crystal; case; method; remark; magnitude of the vacuum potential step across the slab [eV]
isolated slab with 8 metal-atom layers built from bulk ferroelectric Pca21 HfO₂ in the (110) orientation; polar axis c, with 1 × (O replaced by NH) on each face per 36 Å² cell; r²SCAN on r²SCAN+rVV10 geometries; "not checked against measurements; sensitive to the arrangement of H"; 0.01
vacuum-separated ZrO₂ (100) slab containing 8 cation planes and constructed from the tetragonal structure (space group P42/nmc); indexed on a 3.6 × 3.6 × 5.2 Å cell, with 1 H2O taken up on each face per 37 Å² cell; r²SCAN+rVV10; "not checked against measurements; it may have no barrier to the lower form; sensitive to the arrangement of H; only metastable"; 0.01
a free-standing (-111) film of 5 cation layers cut from monoclinic (P21/c) Hf0.5Zr0.5O2; Hf and Zr in alternate planes, with 3 HCl taken up on each face per 44 Å² cell; PBEsol on r²SCAN+rVV10 geometries; "not checked against measurements; sensitive to the arrangement of H"; 0.00